Calculated properties

With HSE06, we obtain for Sr3PdIrO6 (C2/c) a calculated Eg (direct) of 1.58 eV.
Calculations on C₁₄H₂₆MgO₂₀S₂ (#2) with HSE06 yield a calculated Eg (direct) of 4.01 eV and a calculated Eg^SOC of 4.01 eV.
Calculations on LaAsO₃ (#11) with HSE06 yield a calculated Eg (direct) of 3.98 eV and a calculated Eg^SOC of 3.98 eV.
Calculations on Cs2NaSe2 (C2/m) with r2SCAN+rVV10 yield a calculated Eg (direct) of 1.51 eV.
With r²SCAN, we obtain for Cs₄BaF₆ (#167) a calculated Eg (direct) of 6.33 eV.
Calculations on (H3O)Br·H2O (P21/c) with HSE06 yield a calculated Eg (direct) of 5.72 eV and a calculated Eg^SOC of 5.65 eV.
Calculations on Li4YSbO6 (C2) with HSE06 yield a calculated Eg (direct) of 5.29 eV, a calculated Eg^SOC of 5.17 eV and a calculated lowest direct bandgap including spin-orbit interaction of 5.29 eV.
With HSE06, we obtain for TlMnBr₄ (#2) a calculated Eg (direct) of 1.06 eV and a calculated Eg^SOC of 0.86 eV.
Calculations on Sr₂AlNbO₆ (strontium aluminum niobate) (#225) with GW (G0W0@r2SCAN) yield a calculated Eg (direct) of 5.10 eV, a quasi-particle pole strength at the valence band top of 0.77, a quasiparticle weight at the conduction band minimum of 0.80, a calculated Eg^SOC of 5.07 eV and a calculated lowest direct bandgap including spin-orbit interaction of 5.07 eV.
With GW (G0W0@HSE06), we obtain for SbTeSe (#12) a calculated Eg (direct) of 0.83 eV, a quasi-particle pole strength at the valence band top of 0.77 and a quasiparticle weight at the conduction band minimum of 0.77.
Calculations on K₂PrI₅ (#62) with HSE06 (remark: 4f levels left out) yield a calculated Eg (direct) of 3.96 eV, a calculated Eg^SOC of 3.57 eV and a calculated lowest direct bandgap including spin-orbit interaction of 3.65 eV.
Calculations on K₂LiAlCl₆ (#225) with r²SCAN yield a calculated Eg (direct) of 4.86 eV.
Calculations on Tl₃CePu₂S₆ (#12) with HSE06 yield a calculated Eg (direct) of 2.33 eV.
With HSE06, we obtain for LaUO2(CN2) (Cm) a calculated Eg (direct) of 1.53 eV.
With HSE06, we obtain for BaY₂ZnO₅ (#62) a calculated Eg (direct) of 4.71 eV and a calculated Eg^SOC of 4.71 eV.
With HSE06, we obtain for CrTiAsO₆ (#163) a calculated Eg (direct) of 3.84 eV.
Calculations on Ag₂GeF₆ (silver hexafluorogermanate) (#14) with HSE06 yield a calculated Eg (direct) of 4.28 eV, a calculated Eg^SOC of 4.11 eV and a calculated lowest direct bandgap including spin-orbit interaction of 4.16 eV.
With HSE06, we obtain for Ba₂₀Ru₁₁IrO₄₈ (#6) a calculated Eg (direct) of 1.54 eV.
With HSE06, we obtain for CaGeBr (R-3m) a calculated Eg (direct) of 0.83 eV and a calculated Eg^SOC of 0.78 eV.
Calculations on Na₃Cu₂IrO₆ (#12) with HSE06 yield a calculated Eg (direct) of 0.50 eV.
With HSE06, we obtain for CaC₂O₂N₂ (calcium cyanate) (#161) a calculated Eg (direct) of 5.24 eV and a calculated Eg^SOC of 5.23 eV.
With r2SCAN+rVV10, we obtain for C₁₄H₁₄N₄ (#2) a calculated Eg (direct) of 3.32 eV.
With HSE06, we obtain for C4H8Cl3NO (Cc) a calculated Eg (direct) of 5.38 eV and a calculated Eg^SOC of 5.25 eV.
Calculations on MgO (magnesium oxide) (#166) with HSE06 yield a calculated Eg (direct) of 5.85 eV and a calculated Eg^SOC of 5.84 eV. In experiments on MgO (Fm-3m), the band gap is 7.8 eV (direct). In experiments on MgO (rock-salt, Fm-3m), the band gap is 7.8 eV (approximate).